Pb3Bi2S6 (space group #166), on the lattice of Pb3Bi2Se6 / rVV10 (remark: without LO-TO splitting) / highest Γ-point phonon frequency: 220 1/cm
LaZnAl (space group #44), +2% biaxial strain in the (001) plane / SevenNet-0 (machine-learned potential) (remark: without LO-TO splitting) / highest Γ-point phonon frequency: 217 1/cm
MoAu2 (space group Fd-3m) / EAM (force field) (remark: without LO-TO splitting) / highest Γ-point phonon frequency: 226 1/cm
Zn2Sn2AsBiSb2 (space group #5) / DFT-r2SCAN (remark: without LO-TO splitting) / highest Γ-point phonon frequency: 225 1/cm